crystal, symmetry, case, method, remark, result
Mo, Im-3m, "Re migration by the vacancy mechanism, path: the lowest for long-range travel, on Mo's site, paired with a vacancy of Mo", RPBE, a rival form or path lies close; the same calculation in PBEsol missed its lab check, lowest principal value of the saddle's elastic dipole less the ground state's orientation average (positive if it expands the crystal) -1.8 eV; middle principal value of the saddle's elastic dipole less the ground state's orientation average (positive if it expands the crystal) 1.5 eV; highest principal value of the saddle's elastic dipole less the ground state's orientation average (positive if it expands the crystal) 1.5 eV
clean (-111) face of HfO₂ in the monoclinic phase, -, "surface Hf atom (bonded to 6 O, and to C of the adsorbate; 1.4 Å below the adsorbate-free surface's top heavy atom) beside intact adsorbed acetylacetone (enol), coverage 0.76 per nm²", HSE06 ΔSCF on r²SCAN+rVV10 geometries, "its lab check passed, but had no case like this; its calibration, in a metal, may not carry over; at best metastable, as a reacted form is lower; less sure for a transition metal in a compound", "core-level Hf 4f7/2 binding energy (from the vacuum level of the adsorbate-free surface, calibrated to one measured line) 21.56 eV"
hexagonal AlN, P6₃mc, "Al primary knock-on atom (PKA), wurtzite structure, bonded to 4 N, 192-atom cell at 0 K, kicked about 3° off the line of one of its bonds, towards that neighbour, 3° from pointing at a bonded neighbour, 108° from the c axis, on a line that passes 0.1 Å from the N atom 1.9 Å ahead", r²SCAN molecular dynamics, not checked against measurements; from the kinematics of one head-on collision with a free atom, minimum H ion energy to give the threshold recoil (for any lasting damage) 142 eV; minimum He ion energy to give the threshold recoil (for any lasting damage) 43.8 eV; minimum B ion energy to give the threshold recoil (for any lasting damage) 24.1 eV; minimum F ion energy to give the threshold recoil (for any lasting damage) 20.3 eV; minimum Ar ion energy to give the threshold recoil (for any lasting damage) 20.5 eV; minimum As ion energy to give the threshold recoil (for any lasting damage) 25.3 eV
wurtzite ZnO containing 33.3 at.% magnesium relative to total cations, -, "stress-free, one quasi-random Zn32Mg16O48 cell", HSE06 hybrid DFT, not checked against measurements, static permittivity perpendicular to c (at fixed strain) 7.05; static permittivity along c (at fixed strain) 8.06
amorphous In-Ga-Zn oxide (In:Ga:Zn = 1:2:1), -, "O atom (bonded to 1 In, 1 Ga and 2 Zn; 2.56 Å from the defect) at an O vacancy (charge +2; the missing O was bonded to 1 In, 2 Ga and 1 Zn; nearest metals Ga at 2.4 Å, Zn at 2.5 Å, In at 2.5 Å, Ga at 2.8 Å and Ga at 3.6 Å)", r2SCAN meta-GGA, "not checked against measurements; a learned potential made the glass; without the cell's charged background, about 0.2 eV higher per unit of positive charge; with the core hole its sign may differ", initial-state O 1s binding-energy shift (relative to its element's mean in the defect-free film) 0.58 eV; initial-state O 1s binding-energy shift (relative to the same atom without the defect) 0.47 eV
"loss of one H atom from adsorbed C₂H₆ to the Co/Si-terminated CoSi₂(110) surface, leaving C₂H₅* and H*", -, -, r²SCAN+rVV10//rev-vdW-DF2, the same calculation in rev-vdW-DF2 missed its lab check, activation barrier from the adsorbed reactant 0.96 eV; energy of the transition state relative to the gas-phase reactant 0.65 eV
Si, -, "Ge(Si)–Feᵢ, charge +1, spin 3/2, about Cs symmetry", r²SCAN on HSE06 geometries, -, net spin on all the Fe atoms 2.58 electrons; net spin on all the Ge atoms -0.02 electrons; net spin on all the Si atoms 0.44 electrons
GaAl7N8, Cm, "interstitial Zn, an ordered alloy", DD-RSH-CAM, a charge may not be stable; a lower state may be missing; this method missed its lab check, transition level above valence band (0/-2) 5.73 eV; transition level below conduction band (0/-2) 0.26 eV
cubic HfN, Fm-3m, "migration of the O interstitial, at the highest saddle for diffusion in three dimensions, O next to 4 Hf and 2 N, host N displaced off the lattice sites", r2SCAN meta-GGA, -, vibrational energy ħω of O in the fixed host (lower of two modes across the path) 76 meV; vibrational energy ħω of O in the fixed host (higher of two modes across the path) 97 meV
amorphous indium gallium zinc oxide with an atomic ratio of In:Ga:Zn = 2:1:1, -, "O atom (of a hydroxyl; neighbours Zn at 2.06 Å (which has 4 O), In at 2.23 Å (5 O), In at 2.42 Å (6 O); H at 0.978 Å; 0.98 Å from the defect) at interstitial H (charge +1; as a hydroxyl; nearest metals Zn at 2.5 Å, In at 2.7 Å, In at 2.8 Å, In at 3.2 Å and In at 3.2 Å)", r²SCAN ΔSCF, "a learned potential made the glass; without the cell's charged background, about 0.2 eV higher per unit of positive charge", core-level O 1s binding-energy shift (relative to its element's mean in the defect-free film) 1.58 eV
HCl adsorbed on Si-terminated C49-TiSi2(021) (axes a < c < b), -, -, rev-vdW-DF2, -, zero-point energy change on adsorption 0.02 eV; net Bader charge on the adsorbate -0.10 e; work function change on adsorption (one adsorbate per 1.36 nm²) 0.31 eV; highest harmonic wavenumber of the adsorbate 2332 cm-1
wurtzite GaN containing 16.7 at.% yttrium relative to total cations, -, "(0001) film at -2% biaxial strain, one quasi-random Ga40Y8N48 cell", DFT-LDA, not checked against measurements, lattice constant a 3.192 Å; lattice constant c 5.290 Å
InGaZnO₄ quenched into the amorphous state at 3 K ps⁻¹, -, "In atom (bonded to 5 O at 2.06 to 2.45 Å), defect-free, quenched sample 4", r²SCAN with semicore states, "such values missed their lab check, which had only other elements; a learned potential made the glass", quadrupole coupling C_Q of ¹¹⁵In 310 MHz
"Sc–Pb pair (neutral atoms, isolated)", -, lowest electronic state found, scalar-relativistic r²SCAN, -, energy of the next electron configuration found above the lowest (0.8 Å apart) 0.23 eV; energy of the next electron configuration found above the lowest (0.9 Å apart) 0.96 eV; energy of the next electron configuration found above the lowest (1 Å apart) 0.66 eV; energy of the next electron configuration found above the lowest (1.1 Å apart) 0.32 eV; energy of the next electron configuration found above the lowest (1.2 Å apart) 0.10 eV; energy of the next electron configuration found above the lowest (1.3 Å apart) 0.39 eV
α-Al₂O₃, -, Sb(Al), DD-RSH-CAM, -, "distance from the Sb atom to its nearest neighbour, O (charge +2) 1.91 Å; displacement of the Sb atom from the lattice site (charge +2) 0.02 Å; distance from the Sb atom to its nearest neighbour, O (charge 0) 2.11 Å; displacement of the Sb atom from the lattice site (charge 0) 0.26 Å; distance from the Sb atom to its nearest neighbour, O (charge -1) 2.06 Å; displacement of the Sb atom from the lattice site (charge -1) 0.61 Å"
Nb, Im-3m, Cd on Nb's site, r²SCAN + defect scattering theory, -, residual resistivity in the dilute limit 4.43 μΩ cm per at.%
"C dangling bond (backed by three Si, a C adatom on the hollow site) near the interface of SiO2 on the polar faces of 4H-SiC (model 4)", -, "0.4 Å into the amorphous SiO2 from interface 1, the Si face, (0001), of 4H-SiC against SiO2, Fermi level at the VBM of 4H-SiC, against H2 molecules", HSE06 hybrid DFT, one site in one model; not checked against measurements, formation energy from the H-passivated site (charge +1) 2.22 eV; formation energy from the H-passivated site (charge 0) 2.39 eV; formation energy from the H-passivated site (charge -1) 4.48 eV
cubic BAs, -, "migration of the O interstitial, path: the lowest for long-range travel, charge 0", DFT (PBEsol), not checked against measurements, migration barrier 2.13 eV; migration volume (positive if pressure raises the barrier) -2.0 Å³; slope of the migration barrier with tensile biaxial strain in the (001) plane (minimum over orientations) -83 meV/%; slope of the migration barrier with tensile biaxial strain in the (001) plane (maximum over orientations) 243 meV/%; slope of the migration barrier with tensile strain under uniaxial stress along [110] (minimum over orientations) -41 meV/%; slope of the migration barrier with tensile strain under uniaxial stress along [110] (maximum over orientations) 202 meV/%
gaseous SnCl(OH)⁻, -, "doublet, anion of: chloro(hydroxo)tin", ωB97X-D3(BJ), -, Sn-Cl distance 2.522 Å; Sn-O distance 2.052 Å; Cl-Sn-O angle 91 degrees
half-reaction [VOF₂(H₂O)₃]⁺(aq) + H⁺(aq) + e⁻ → [VF₂(OH)(H₂O)₃]⁺(aq), -, -, ωB97M-V/SMD//B3LYP-D4 with no outer waters, this method missed its lab check; the method's mean absolute error on like measurements is 0.49 V, standard reduction potential vs SHE 1.17 V
Ti2PbC, P63/mmc, "(11-20) top surface, current along [1-100], single crystal with fully diffuse surfaces", r²SCAN + a Boltzmann size-effect model, not checked against measurements; its bulk resistivity comes from a calculation that missed its lab check, square-wire resistivity at 295 K (5 nm wide) 28.1 μΩ cm; square-wire resistivity at 295 K (10 nm wide) 21.4 μΩ cm; square-wire resistivity at 295 K (20 nm wide) 17.9 μΩ cm
amorphous In-Ga-O with In:Ga = 1:5, -, metal with the most spin at an O vacancy (charge +1), HSE06 on r²SCAN geometries, not checked against measurements; a learned potential made the glass; this method's Ga and In couplings were 30 to 70% too small in two measured radicals; the isotropic part lacks core polarization; such forms are almost never the stable ones; some sites may ionize in a larger cell; some sites aren't minima in HSE06, isotropic ⁶⁹Ga hyperfine coupling (mean over 21 sites where that is Ga) 2132 MHz; isotropic ⁶⁹Ga hyperfine coupling (lowest of 21 sites where that is Ga) 1134 MHz; isotropic ⁶⁹Ga hyperfine coupling (highest of 21 sites where that is Ga) 4160 MHz; scatter (1σ) of the isotropic ⁶⁹Ga hyperfine coupling (over 21 sites where that is Ga) 853 MHz; isotropic ⁶⁹Ga hyperfine coupling (mean over the 18 sites where it's bonded to 3 O) 2210 MHz; isotropic ⁶⁹Ga hyperfine coupling (mean over the 3 sites where it's bonded to 4 O) 1666 MHz
MoF → Mo + F (gas phase), -, -, ωB97M-V//ωB97X-D3(BJ), not checked against measurements, bond dissociation energy at 0 K 4.86 eV
"AlN (wurtzite), Ca content 25% and Hf content 25% of cation sites", -, "stress-free, one quasi-random Al24Ca12Hf12N48 cell, uniform polarization reversal through the layered hexagonal structure", HSE06 on r²SCAN+rVV10 geometries, -, calculated band gap (at the transition state) 2.03 eV